Compound  Space group  System  Method  Remark  Result
CH3O* → HCHO* + H* on the Sc/Si-terminated ScSi(010) surface (lattice constants c < a < b)  -  -  r²SCAN+rVV10//rev-vdW-DF2  not checked against measurements  reaction energy at infinite separation of the adsorbed species 0.52 eV
the reaction Zn(C2H5)2F* + MoF4* → Mo(C2H5)F4* + Zn(C2H5)F* on Mo(110)  -  -  harmonic transition-state theory on r²SCAN+rVV10//rev-vdW-DF2  the same calculation in rev-vdW-DF2 missed its lab check on barriers; a bond is so stretched that an adsorbate may be little more than its pieces; the barrier may be far too high, as the path may not begin at the reactant's lowest pose; only an estimate, as no saddle converged  log10 of the forward rate coefficient in s⁻¹ per surface site at 200 °C, for unit coverages of the reactants -0.1; log10 of the forward rate coefficient in s⁻¹ per surface site at 300 °C, for unit coverages of the reactants 2.0; log10 of the forward rate coefficient in s⁻¹ per surface site at 400 °C, for unit coverages of the reactants 3.5
gas-phase reaction e + MoH2F4 → MoH2F3 + F⁺ + 2e  -  -  r²SCAN-D4//ωB97X-D3(BJ)  not checked against measurements  thermodynamic threshold energy at 0 K 21.55 eV
a single Rh adatom on bare θ-TaN(0001), ending in Ta  -  -  rev-vdW-DF2  -  shortest distance to an Ta atom at the transition state of the lowest-barrier hop 2.46 Å; perpendicular height at the transition state for the most favourable hop, referenced to the clean surface's highest atom 1.90 Å; net Bader charge at the saddle point of the lowest-energy hopping path -0.87 e; magnitude of the Hirshfeld atomic spin population N↑ − N↓ of the adatom at the easiest hop's saddle point 0.00 μB
amorphous Ga2O3  -  hydroxyl's O at interstitial H (charge -1; with two electrons trapped on metals)  LAK ΔSCF on r²SCAN geometries  a learned potential made the glass; most sites include a lasting rearrangement of the glass; most sites are probably less stable than at charge +1  site-to-site variation (1σ) in the O 1s core-level shift across 16 sites 0.58 eV
P21/c-phase Hf0.5Zr0.5O2 with 6.25% of the cation sites taken by Sc and 3.12% of the anion sites taken by F  -  relaxed lattice parameters and positions (zero stress), one Hf15Zr15Sc2O62F2 SQS, no configurational averaging  DFT-r2SCAN  not checked against measurements  ε_∞ (mean) 4.63
4H-SiC  P63mc  Mg on Si's site next to a vacancy of C, 4H polytype, charge -1, spin 1/2, on the hexagonal site of C and the quasi-cubic site of Si, about Cs symmetry, nucleus: Si with 4 C at 1.88 to 1.89 Å, 3.01 Å from the atom with the most spin  r²SCAN on HSE06 geometries  -  net spin within the atom's Voronoi cell 0.021 electrons
elementary step (CH3)3CNH* + * → (CH3)3CN* + H* on tetragonal MoSi2(112) with Si termination  -  -  optB88-vdW//rev-vdW-DF2  not checked against measurements  reaction energy at infinite separation of the adsorbed species -0.23 eV
clean Co(0001)  -  surface Co atom (bonded to 2 H and 9 Co; 0.1 Å above the adsorbate-free surface's top heavy atom; one of 2 alike) beside reacted H2 (split into 2 × H (on Co)), adsorbed at a surface density of 1.19 × 10¹⁴ per cm²  r²SCAN ΔSCF on r²SCAN+rVV10 geometries  other products may be lower; about the mean of a spin-split line  Co 2p3/2 core-level shift with respect to the substrate line -0.10 eV; initial-state part of BE(Co 2p3/2) − BE(substrate Co 2p3/2) -0.09 eV; final-state contribution to the Co 2p3/2 core-level shift relative to the substrate peak -0.01 eV
C interstitial at the (-5 -3 4)/(-3 2 1) asymmetric GB (31°) of θ-CuAl2  -  site ranked 1 of 95 by stability with a machine-learned interatomic potential (1 = most stable), 0.91 solute atoms/nm²  DFT-r2SCAN  not checked against measurements  impurity segregation energy measured from its most stable position in bulk CuAl2 (negative if trapped) -0.83 eV
a-HfO2 (6.7 OH/nm²)  -  reaction [C4H10O3Si]H* + HfCp(NMe2)3 → [C4H10O3Si]Hf(C5H5)(NMe2)2* + HNMe2 (HfCp(NMe2)3 = (cyclopentadienyl)tris(dimethylamido)hafnium) at a full inhibitor layer of butyltrihydroxysilane (bound by Si(nBu)(OH)3 + OH* → SiC4H11O3* + H2O; 4.2 per nm²), in-plane cell area 1.19 nm², pressure of the gas 10 Pa  transition-state theory on HSE06-D3(BJ)//r²SCAN+rVV10  not checked against measurements; from a constrained structure, not a true saddle; one patch of a glass that a learned potential made; the reference layer relaxed to a lower form; with estimated vibrations  Arrhenius activation energy of the reaction from the adsorbed state at 250 °C 0.59 eV; lg(k/s⁻¹) for the reaction starting from the adsorbed state, 250 °C 2.4; log10 of the reactive uptake coefficient at 250 °C -10.4
clean W(110)  -  HfCl4 adsorbed on a full inhibitor layer of butanoic acid (bound by nPrCOOH → C4H7O* + O* + ½ H2; 4.0 per nm²), less one molecule per cell,, in-plane cell area 1.48 nm², pressure of the gas 10 Pa  transition-state theory on optB88-vdW//r²SCAN+rVV10  not checked against measurements; with estimated vibrations  log10 θ_mol,eq (fractional, non-reactive) at 250 °C 0.0